Relaxed structures from a DFT study of these cases:
- an O vacancy with added H near the interface of orthorhombic Hf0.5Zr0.5O2(100) on amorphous SiO2
- an O vacancy near the interface of orthorhombic Hf0.5Zr0.5O2(100) on amorphous SiO2

They can include metastable forms and reference structures, such as a clean host or a free molecule. Learned potentials proposed many of the starting structures, and made any amorphous part.

A periodic cell (HHf25O173Si37Zr25, net moment 1 μB), relaxed in HSE06:
261
Lattice="11.3069 0 0 0.0483 11.343 0 0 0 25.8547" pbc="T T T"
O 9.694 7.962 0.002
O 6.754 1.045 0.147
O 11.205 10.241 0.062
O 2.884 5.983 0.151
O 4.955 7.64 0.248
O 9.319 1.86 0.259
O 0.356 6.771 0.303
O 7.272 8.845 0.263
O 4.923 4.14 0.392
O 2.458 10.911 0.389
Zr 9.11 4.107 0.946
Zr 2.407 1.827 0.971
Hf 1.097 4.965 0.959
Hf 3.558 9.271 1.051
Zr 11.284 8.575 1.208
Hf 5.919 2.773 1.343
Zr 4.641 5.825 1.31
Zr 6.825 10.688 1.289
Hf 10.454 0.596 1.447
Hf 8.223 7.386 1.4
O 4.237 1.629 1.794
O 10.902 3.708 1.848
O 8.782 10.749 1.757
O 6.582 6.209 1.871
O 1.851 8.46 1.884
O 7.672 3.33 2.416
O 2.003 3.405 2.449
O 5.299 10.1 2.408
O 0.913 1.096 2.476
O 8.875 5.61 2.59
O 9.885 7.934 2.561
O 6.469 1.029 2.738
O 3.175 5.591 2.653
O 4.138 7.925 2.671
O 11.016 10.23 2.702
O 0.684 6.169 2.932
O 5.274 4.066 2.984
O 7.47 8.701 2.958
O 9.776 1.637 3.104
O 2.997 10.772 3.061
Zr 4.578 0.525 3.624
Zr 0.238 2.857 3.627
Zr 2.402 7.338 3.624
Zr 7.04 5.129 3.653
Zr 9.245 9.704 3.73
Hf 7.935 1.821 4.025
Hf 3.416 4.09 4.025
Hf 10.286 6.31 4.023
Hf 5.634 8.608 3.97
Hf 1.237 10.894 4.002
O 3.499 2.008 4.483
O 10.333 4.257 4.527
O 5.822 6.552 4.474
O 1.245 8.81 4.512
O 8.087 11.117 4.533
O 5.048 10.362 5.035
O 0.492 1.302 5.054
O 7.286 3.572 5.051
O 2.74 5.832 5.119
O 9.558 8.108 5.056
O 1.67 3.568 5.243
O 8.459 5.84 5.226
O 6.177 1.31 5.343
O 3.94 8.099 5.279
O 10.703 10.393 5.291
O 4.679 4.289 5.709
O 0.173 6.554 5.717
O 6.956 8.848 5.667
O 2.45 11.117 5.742
O 9.16 2.043 5.758
Zr 2.282 1.822 6.302
Zr 9.088 4.098 6.304
Zr 4.551 6.364 6.291
Zr 0.057 8.65 6.284
Zr 6.831 10.907 6.297
Hf 10.349 0.654 6.633
Hf 8.101 7.45 6.595
Hf 3.624 9.702 6.627
Hf 5.835 2.898 6.671
Hf 1.344 5.161 6.667
O 6.4 6.276 7.118
O 1.9 8.586 7.138
O 4.097 1.79 7.213
O 10.923 4.012 7.177
O 8.657 10.877 7.18
O 9.867 7.994 7.643
O 0.806 1.174 7.651
O 7.599 3.467 7.714
O 3.121 5.697 7.694
O 5.371 10.275 7.656
O 8.745 5.725 7.846
O 4.243 8.019 7.887
O 11.015 10.259 7.858
O 6.48 1.2 7.984
O 1.954 3.435 7.963
O 0.734 6.319 8.34
O 7.495 8.613 8.321
O 9.75 1.795 8.429
O 5.218 3.994 8.423
O 3.03 10.857 8.402
Zr 6.912 5.256 8.917
Zr 2.473 7.477 8.891
Zr 9.189 9.786 8.901
Zr 4.701 0.679 8.982
Zr 0.145 2.923 8.97
Hf 10.183 6.465 9.179
Hf 1.186 10.891 9.2
Hf 5.683 8.744 9.296
Hf 7.901 1.956 9.35
Hf 3.4 4.069 9.371
O 5.686 6.652 9.694
O 1.2 8.836 9.668
O 10.287 4.402 9.803
O 8.221 11.305 9.943
O 3.482 1.985 10.055
O 0.561 1.281 10.218
O 9.583 8.204 10.237
O 5.157 10.51 10.239
O 2.719 5.872 10.257
O 7.283 3.749 10.403
O 8.397 6.018 10.408
O 10.671 10.441 10.396
O 6.161 1.505 10.627
O 3.873 8.25 10.571
O 1.61 3.593 10.659
O 4.652 4.355 11.046
O 11.302 6.612 10.999
O 7.004 8.994 10.951
O 9.122 2.249 11.141
O 2.208 10.908 11.184
Zr 0.099 8.719 11.447
Zr 9.029 4.32 11.487
Zr 4.438 6.454 11.455
Zr 2.112 1.629 11.598
Hf 9.998 0.49 11.732
Zr 6.723 11.008 11.668
Hf 8.217 7.602 11.847
Hf 1.207 5.322 11.851
Hf 5.887 3.089 12.097
O 6.368 6.428 12.162
O 1.781 8.272 12.306
O 10.877 4.049 12.411
Hf 3.3 9.541 12.358
O 8.44 11.17 12.582
O 0.111 1.603 12.82
O 2.99 5.846 12.84
O 9.882 8.226 12.893
O 3.417 1.023 13.019
O 8.765 5.842 13.004
O 10.969 10.364 12.973
O 6.048 1.307 13.12
O 5.133 10.432 13.066
O 7.433 3.851 13.226
O 4.598 7.781 13.197
O 1.834 3.301 13.362
O 7.275 8.329 13.542
Si 0.178 3.046 13.568
O 4.499 3.452 13.551
Si 6.09 7.284 13.579
Si 4.77 0.537 13.78
O 0.789 5.859 13.793
Si 10.342 9.305 14.04
Si 7.788 5.191 14.147
O 2.691 9.866 14.242
Si 2.269 6.136 14.334
Si 3.159 3.53 14.403
O 6.471 6.064 14.619
H 10.8 3.612 14.749
O 0.297 8.731 14.853
O 2.896 4.909 15.191
O 2.521 7.442 15.22
Si 1.862 8.924 15.242
O 9.207 9.617 15.15
O 4.787 0.661 15.409
O 2.932 2.376 15.511
O 8.651 4.984 15.5
O 0.397 0.155 16.008
Si 11.274 1.702 15.994
O 9.666 1.738 16.312
Si 4.168 1.825 16.381
O 9.48 7.336 16.439
O 5.168 3.103 16.563
Si 9.193 8.924 16.627
Si 9.418 5.753 16.718
O 1.765 9.466 16.792
O 10.847 5.017 16.948
O 0.69 2.688 17.07
Si 0.524 10.416 17.223
O 7.599 2.948 17.346
O 7.761 9.129 17.402
O 10.421 9.62 17.442
Si 8.901 2.099 17.703
Si 6.155 3.485 17.784
O 3.723 1.387 17.883
Si 11.216 3.799 17.967
O 6.213 5.06 18.179
O 8.732 5.518 18.151
O 0.697 0.005 18.537
O 8.477 0.779 18.519
O 9.922 3.015 18.566
Si 7.096 8.886 18.884
Si 7.422 5.77 19.032
O 5.657 2.646 19.073
O 0.767 4.31 19.216
O 5.49 8.996 19.197
O 7.375 7.352 19.267
Si 4.309 1.8 19.354
O 1.329 6.847 19.661
Si 8.545 0.026 19.947
O 7.796 9.97 19.862
O 0.673 9.335 20.003
Si 0.344 10.895 20.039
O 4.693 0.458 20.136
Si 1.206 5.377 20.324
O 3.372 2.628 20.398
O 10.104 11.082 20.354
O 7.53 5.071 20.476
O 3.139 8.629 20.452
Si 1.596 8.168 20.557
Si 4.739 8.732 20.629
O 2.66 5.039 20.907
O 7.97 0.983 21.099
O 1.086 0.379 21.155
O 5.122 4.355 21.223
Si 3.616 3.875 21.437
O 5.272 7.397 21.374
O 0.219 5.461 21.617
Si 4.721 0.109 21.72
Si 6.622 4.607 21.727
O 5.099 9.885 21.709
O 1.042 7.894 22.056
O 7.246 3.241 22.287
O 3.323 0.378 22.428
Si 7.282 1.642 22.378
O 5.808 1.003 22.506
Si 1.748 0.61 22.595
Si 0.463 6.563 22.798
O 6.534 5.736 22.885
Si 5.505 6.988 22.925
O 3.397 3.638 23.032
O 1.434 2.091 23.166
O 8.117 1.356 23.747
O 4.116 6.659 23.662
O 10.419 6.705 23.668
O 1.256 10.89 23.701
O 1.64 6.194 23.827
O 6.198 8.193 23.776
Si 2.53 2.831 24.148
Si 2.84 6.919 24.658
O 3.327 1.731 25.002
O 2.683 8.447 25.158
Si 7.946 1.874 25.253
Si 10.204 6.422 25.27
Si 5.891 8.664 25.271
Si 1.148 11.077 25.286
O 1.873 3.564 25.497
O 10.691 4.783 25.541
O 7.461 3.376 25.62
O 5.215 10.086 25.644
O 0.597 1.2 25.801
O 8.653 5.88 25.829

A periodic cell (HHf25O173Si37Zr25, charge -1), relaxed in HSE06:
261
Lattice="11.3069 0 0 0.0483 11.343 0 0 0 25.8547" pbc="T T T"
O 9.706 7.957 0.019
O 2.896 5.992 0.129
O 11.225 10.232 0.061
O 6.762 1.046 0.165
O 9.327 1.853 0.261
O 0.377 6.774 0.303
O 4.966 7.647 0.259
O 7.283 8.843 0.283
O 4.924 4.134 0.406
O 2.469 10.922 0.393
Zr 2.417 1.822 0.979
Zr 9.127 4.105 0.965
Hf 1.119 4.976 0.992
Hf 3.569 9.298 1.103
Zr 11.302 8.571 1.22
Zr 4.648 5.831 1.308
Zr 6.843 10.69 1.31
Hf 5.923 2.771 1.364
Hf 8.235 7.377 1.417
Hf 10.466 0.586 1.454
O 4.249 1.61 1.797
O 8.798 10.736 1.763
O 10.92 3.699 1.856
O 6.593 6.193 1.878
O 1.867 8.446 1.897
O 7.687 3.315 2.431
O 5.325 10.076 2.43
O 0.931 1.076 2.476
O 2.016 3.384 2.46
O 3.17 5.568 2.632
O 8.887 5.598 2.601
O 9.907 7.917 2.573
O 4.154 7.902 2.689
O 11.03 10.217 2.707
O 6.476 1.016 2.75
O 0.694 6.149 2.936
O 5.287 4.049 2.997
O 7.493 8.674 2.978
O 3.018 10.734 3.041
O 9.79 1.623 3.105
Zr 4.597 0.501 3.643
Zr 0.253 2.836 3.641
Zr 2.421 7.318 3.644
Zr 7.057 5.108 3.67
Zr 9.269 9.679 3.753
Hf 7.951 1.8 4.043
Hf 3.428 4.07 4.027
Hf 10.302 6.289 4.044
Hf 5.658 8.581 3.995
Hf 1.258 10.869 4.011
O 3.514 1.986 4.476
O 10.349 4.236 4.536
O 5.838 6.524 4.484
O 1.265 8.788 4.518
O 8.103 11.093 4.537
O 5.067 10.336 5.046
O 0.511 1.273 5.05
O 7.3 3.549 5.062
O 2.763 5.804 5.112
O 9.575 8.082 5.072
O 1.682 3.543 5.238
O 8.48 5.811 5.242
O 6.196 1.283 5.347
O 3.958 8.069 5.291
O 10.728 10.364 5.295
O 4.689 4.256 5.715
O 0.201 6.53 5.72
O 6.974 8.813 5.683
O 2.481 11.087 5.73
O 9.18 2.015 5.758
Zr 2.3 1.798 6.312
Zr 9.102 4.069 6.328
Zr 4.571 6.333 6.31
Zr 0.077 8.624 6.31
Zr 6.845 10.88 6.319
Hf 8.123 7.417 6.626
Hf 10.364 0.621 6.65
Hf 5.845 2.867 6.686
Hf 1.359 5.128 6.677
Hf 3.637 9.67 6.651
O 6.421 6.237 7.128
O 4.121 1.744 7.202
O 10.935 3.993 7.189
O 1.917 8.55 7.152
O 8.678 10.821 7.18
O 0.828 1.138 7.634
O 7.613 3.432 7.726
O 3.133 5.666 7.686
O 9.898 7.947 7.659
O 5.394 10.228 7.667
O 1.982 3.397 7.933
O 8.769 5.685 7.873
O 4.258 7.974 7.897
O 11.041 10.222 7.866
O 6.495 1.159 7.982
O 7.514 8.562 8.335
O 9.759 1.755 8.408
O 5.232 3.964 8.429
O 0.751 6.265 8.358
O 3.051 10.819 8.397
Zr 6.928 5.22 8.944
Zr 2.496 7.412 8.926
Zr 9.222 9.726 8.91
Zr 4.714 0.654 9.006
Zr 0.182 2.871 8.974
Hf 10.22 6.388 9.235
Hf 1.224 10.839 9.238
Hf 5.693 8.697 9.312
Hf 7.922 1.913 9.358
Hf 3.413 4.029 9.383
O 5.695 6.607 9.707
O 1.217 8.765 9.693
O 10.296 4.333 9.861
O 8.253 11.259 9.929
O 3.498 1.98 10.011
O 0.584 1.228 10.174
O 9.605 8.131 10.247
O 2.747 5.813 10.262
O 5.156 10.464 10.252
O 7.294 3.705 10.431
O 8.403 5.962 10.429
O 10.695 10.36 10.396
O 6.173 1.453 10.627
O 1.542 3.549 10.585
O 3.882 8.206 10.582
O 7.009 8.947 10.947
O 9.152 2.194 11.095
O 4.647 4.301 11.076
O 11.318 6.485 11.082
O 2.257 10.889 11.172
Zr 9.033 4.264 11.522
Zr 4.416 6.408 11.486
Zr 0.12 8.626 11.477
Zr 2.121 1.679 11.639
Hf 10.01 0.423 11.699
Zr 6.731 10.963 11.674
Hf 8.218 7.56 11.851
Hf 1.174 5.117 12.028
Hf 5.916 3.059 12.137
O 6.361 6.384 12.176
O 1.798 8.3 12.349
Hf 3.316 9.559 12.351
O 8.46 11.048 12.543
O 0.298 1.435 12.681
O 10.771 3.908 12.704
O 2.923 5.91 12.847
O 9.874 8.185 12.908
O 3.519 1.038 12.97
O 8.774 5.829 13.001
O 10.971 10.321 12.953
O 6.131 1.267 13.138
O 2.075 3.345 13.104
O 5.164 10.409 13.101
O 7.473 3.833 13.249
O 4.603 7.744 13.228
O 7.278 8.294 13.54
H 9.477 2.02 13.61
Si 10.89 2.552 13.639
O 4.662 3.488 13.635
Si 6.095 7.248 13.589
Si 4.822 0.535 13.789
O 0.762 5.848 13.891
Si 10.31 9.3 14.023
Si 7.818 5.184 14.159
O 2.685 9.9 14.229
Si 3.195 3.56 14.29
Si 2.25 6.166 14.38
O 6.5 6.044 14.642
O 0.259 8.764 14.871
O 2.949 4.925 15.147
O 9.16 9.666 15.101
Si 1.829 8.985 15.231
O 2.475 7.489 15.265
O 4.8 0.704 15.417
O 2.933 2.415 15.425
O 8.717 5.035 15.502
O 0.357 0.406 15.944
Si 11.181 1.956 15.901
Si 4.142 1.892 16.34
O 9.607 1.891 16.362
O 9.45 7.448 16.469
O 5.155 3.156 16.564
Si 9.162 9.041 16.604
Si 9.41 5.861 16.728
O 1.71 9.654 16.732
O 0.659 2.877 16.989
O 10.856 5.203 17.03
Si 0.477 10.632 17.131
O 7.575 3.075 17.439
O 7.731 9.237 17.39
O 10.379 9.814 17.365
Si 8.891 2.237 17.764
Si 6.1 3.57 17.801
O 3.671 1.475 17.853
Si 11.228 3.931 17.972
O 8.662 5.6 18.124
O 6.133 5.15 18.195
O 0.652 0.147 18.502
O 8.48 0.902 18.566
O 9.941 3.149 18.599
Si 7.069 8.975 18.868
Si 7.366 5.854 19.017
O 5.593 2.726 19.083
O 0.826 4.377 19.216
O 5.462 9.075 19.195
Si 4.247 1.868 19.331
O 7.344 7.439 19.25
O 1.365 6.918 19.665
O 7.768 10.054 19.849
O 0.719 9.419 19.921
Si 8.548 0.091 19.956
Si 0.343 10.968 19.991
O 4.636 0.519 20.107
Si 1.24 5.447 20.327
O 10.102 11.094 20.341
O 3.327 2.688 20.403
O 7.494 5.152 20.46
O 3.139 8.703 20.515
Si 1.589 8.251 20.551
Si 4.742 8.809 20.643
O 2.686 5.115 20.935
O 1.07 0.425 21.144
O 7.993 1.023 21.134
O 5.122 4.367 21.263
O 5.287 7.475 21.38
Si 3.605 3.917 21.456
O 0.232 5.53 21.604
Si 4.706 0.19 21.694
Si 6.625 4.662 21.727
O 5.13 9.974 21.703
O 0.964 7.989 22.029
O 7.294 3.311 22.279
O 3.309 0.423 22.416
Si 7.279 1.711 22.379
O 5.781 1.12 22.458
Si 1.732 0.641 22.588
Si 0.453 6.636 22.787
O 6.541 5.795 22.881
Si 5.513 7.047 22.927
O 3.37 3.669 23.045
O 1.414 2.115 23.176
O 4.127 6.707 23.66
O 10.417 6.719 23.678
O 1.261 10.909 23.695
O 8.085 1.39 23.755
O 1.652 6.289 23.793
O 6.204 8.243 23.788
Si 2.517 2.845 24.161
Si 2.852 6.963 24.663
O 3.321 1.738 24.995
O 2.701 8.482 25.183
Si 7.946 1.882 25.271
Si 10.218 6.421 25.282
Si 5.898 8.68 25.295
Si 1.161 11.078 25.285
O 1.876 3.571 25.517
O 7.466 3.382 25.644
O 10.707 4.787 25.558
O 5.228 10.102 25.678
O 0.603 1.198 25.803
O 8.666 5.876 25.839

A periodic cell (HHf25O173Si37Zr25, charge +2, net moment 1 μB), relaxed in HSE06:
261
Lattice="11.3069 0 0 0.0483 11.343 0 0 0 25.8547" pbc="T T T"
O 2.891 6.04 0.035
O 9.731 7.997 0.007
O 11.246 10.258 0.109
O 6.768 1.115 0.173
O 0.419 6.832 0.22
O 5.007 7.686 0.219
O 7.319 8.884 0.245
O 9.342 1.938 0.297
O 4.911 4.169 0.381
O 2.51 10.969 0.374
Zr 2.43 1.87 0.933
Zr 9.15 4.169 0.934
Hf 1.139 5.042 0.929
Hf 3.612 9.31 0.986
Zr 4.641 5.88 1.239
Zr 11.318 8.572 1.223
Zr 6.847 10.724 1.244
Hf 5.93 2.825 1.342
Hf 10.478 0.619 1.425
Hf 8.243 7.413 1.368
O 4.253 1.668 1.784
O 10.948 3.783 1.84
O 6.595 6.224 1.839
O 1.909 8.518 1.849
O 8.796 10.791 1.756
O 0.934 1.115 2.445
O 7.691 3.372 2.418
O 5.319 10.134 2.361
O 2.028 3.413 2.483
O 3.147 5.612 2.564
O 8.901 5.646 2.576
O 4.183 7.936 2.632
O 9.887 7.967 2.558
O 6.49 1.061 2.74
O 11.029 10.252 2.705
O 0.692 6.279 2.886
O 7.489 8.729 2.944
O 5.282 4.107 2.983
O 9.809 1.685 3.087
O 3.028 10.809 3.062
Zr 4.6 0.559 3.588
Zr 0.259 2.879 3.593
Zr 7.056 5.164 3.612
Zr 2.438 7.375 3.576
Zr 9.257 9.734 3.701
Hf 5.659 8.64 3.921
Hf 7.965 1.857 3.989
Hf 3.431 4.124 3.989
Hf 10.311 6.355 4.004
Hf 1.262 10.914 3.958
O 3.554 2.043 4.494
O 10.391 4.31 4.516
O 5.844 6.593 4.452
O 1.278 8.829 4.5
O 8.133 11.161 4.536
O 0.532 1.31 4.999
O 7.315 3.605 5.027
O 5.088 10.389 5.008
O 2.769 5.858 5.075
O 9.601 8.14 5.059
O 8.48 5.883 5.202
O 3.97 8.134 5.249
O 1.72 3.578 5.308
O 10.731 10.408 5.273
O 6.207 1.336 5.355
O 6.996 8.885 5.648
O 9.207 2.095 5.725
O 4.726 4.337 5.685
O 0.201 6.576 5.728
O 2.495 11.14 5.727
Zr 9.119 4.143 6.246
Zr 4.605 6.392 6.231
Zr 2.325 1.803 6.26
Zr 0.102 8.676 6.259
Zr 6.862 10.921 6.265
Hf 10.378 0.673 6.551
Hf 5.888 2.94 6.613
Hf 8.153 7.5 6.567
Hf 3.681 9.719 6.585
Hf 1.36 5.178 6.674
O 6.459 6.339 7.086
O 1.954 8.624 7.126
O 10.934 4.034 7.176
O 8.672 10.933 7.185
O 4.086 1.945 7.283
O 0.799 1.243 7.56
O 5.393 10.327 7.648
O 7.651 3.495 7.667
O 3.164 5.738 7.661
O 9.906 8.051 7.664
O 8.82 5.768 7.83
O 11.061 10.308 7.825
O 4.291 8.06 7.864
O 6.465 1.253 8.01
O 1.906 3.572 8.204
O 5.317 4.114 8.346
O 7.537 8.672 8.315
O 9.75 1.772 8.411
O 0.763 6.346 8.351
O 3.063 10.941 8.395
Zr 7.002 5.326 8.85
Zr 2.507 7.502 8.836
Zr 0.059 2.906 8.915
Zr 9.246 9.843 8.864
Zr 4.69 0.735 8.986
Hf 10.228 6.54 9.19
Hf 1.222 10.937 9.168
Hf 7.903 1.968 9.312
Hf 3.587 4.125 9.258
Hf 5.722 8.788 9.264
O 1.148 8.793 9.59
O 5.735 6.696 9.655
O 10.337 4.422 9.912
O 8.271 11.33 10.014
O 0.923 1.435 10.07
O 3.668 2.201 10.136
O 7.326 3.764 10.293
O 2.756 5.839 10.261
O 9.626 8.328 10.289
O 5.154 10.54 10.254
O 8.427 6.08 10.38
O 10.72 10.579 10.355
O 3.89 8.258 10.541
O 6.214 1.512 10.666
O 4.752 4.448 11.011
O 11.215 6.684 11.03
O 7.035 8.99 10.962
O 9.185 2.27 11.096
O 1.992 10.562 11.221
Zr 8.924 4.307 11.417
Zr 4.563 6.485 11.407
Zr 0.193 8.842 11.399
Hf 9.893 0.472 11.73
Zr 2.316 1.383 11.666
O 1.21 3.746 11.699
Zr 6.743 10.965 11.668
Hf 1.42 5.833 11.91
Hf 8.299 7.619 11.86
Hf 5.6 2.942 12.049
O 6.454 6.523 12.125
O 1.821 7.994 12.254
Hf 3.38 9.471 12.367
O 0.165 1.498 12.557
O 8.41 11.149 12.68
Si 0.425 3.024 12.941
O 3.262 5.747 12.938
O 3.393 0.259 13.047
O 8.67 5.742 12.99
O 10.047 8.104 12.971
O 10.975 10.326 13.003
O 3.718 2.848 13.114
O 4.644 7.792 13.14
O 5.361 10.175 13.099
O 5.873 1.218 13.157
O 10.282 3.784 13.158
O 7.051 3.852 13.159
Si 6.137 7.345 13.554
O 7.391 8.308 13.583
H 10.301 4.466 13.845
Si 4.829 0.194 13.86
O 0.994 5.689 13.86
Si 10.357 9.264 14.048
Si 7.588 5.117 14.078
O 1.266 3.042 14.277
O 2.844 9.488 14.315
Si 2.523 5.771 14.41
Si 2.868 3.068 14.505
O 6.364 6.09 14.584
O 0.374 8.879 15.101
O 3.148 4.512 15.186
O 9.251 9.569 15.175
Si 2.125 8.557 15.337
O 8.469 4.81 15.405
O 2.638 7.056 15.362
O 4.89 0.286 15.483
O 3.007 1.907 15.586
O 9.293 7.182 16.233
O 0.621 11.263 16.323
Si 4.282 1.476 16.445
O 5.247 2.787 16.485
Si 9.267 5.597 16.596
Si 9.052 8.746 16.584
Si 0.428 9.707 16.664
O 9.769 1.267 16.82
O 10.706 4.866 16.752
O 1.889 9.046 16.879
O 0.684 2.612 17.199
Si 0.026 1.134 17.254
O 7.635 2.777 17.34
O 7.669 9.057 17.365
O 10.392 9.261 17.422
Si 6.167 3.317 17.707
Si 11.14 3.81 17.928
O 3.836 1.136 17.965
Si 8.863 1.978 17.966
O 6.176 4.914 17.981
O 8.665 5.466 18.068
O 9.875 3.059 18.639
O 0.2 0.604 18.758
O 8.335 0.816 18.929
Si 7.309 5.654 18.906
Si 6.977 8.794 18.858
O 5.652 2.612 19.057
O 0.655 4.542 19.075
O 7.147 7.226 19.098
O 5.403 9.036 19.223
Si 4.347 1.734 19.412
O 1.342 7.017 19.568
O 0.923 9.634 19.663
O 7.773 9.753 19.868
Si 0.218 11.025 20.068
Si 1.175 5.537 20.214
Si 8.51 11.148 20.176
O 4.818 0.495 20.295
O 3.326 2.6 20.339
O 7.437 4.968 20.346
Si 1.556 8.368 20.436
O 10.02 10.76 20.52
O 3.128 8.668 20.581
O 2.606 5.05 20.748
Si 4.725 8.764 20.699
O 0.925 0.439 21.243
O 5.046 4.343 21.175
Si 3.527 3.89 21.347
O 7.851 0.585 21.417
O 5.325 7.417 21.361
O 0.21 5.655 21.516
Si 6.568 4.522 21.635
O 5.091 9.884 21.817
Si 4.702 0.108 21.864
O 0.77 8.167 21.851
O 7.184 3.121 22.127
O 3.237 0.382 22.407
Si 7.205 1.56 22.491
Si 1.675 0.627 22.633
Si 0.406 6.793 22.67
O 5.715 0.996 22.755
O 6.556 5.658 22.796
O 3.274 3.699 22.947
Si 5.58 6.952 22.891
O 1.372 2.101 23.218
O 1.672 6.5 23.617
O 4.191 6.67 23.646
O 10.411 6.794 23.628
O 1.234 10.876 23.727
O 8.139 1.444 23.81
O 6.313 8.126 23.763
Si 2.497 2.881 24.118
Si 2.88 7.014 24.562
O 3.339 1.809 24.969
O 2.778 8.533 25.106
Si 10.234 6.478 25.224
Si 5.959 8.681 25.218
Si 7.966 1.952 25.3
Si 1.172 11.092 25.302
O 1.87 3.615 25.49
O 10.721 4.848 25.522
O 5.287 10.115 25.573
O 7.471 3.45 25.651
O 0.612 1.221 25.792
O 8.678 5.928 25.797
